Calculated properties

r2SCAN+U run on tetragonal CsW2O6 [No. 141] finished: magnetisation = 0.084 T, spin polarisation at Fermi level = 100 %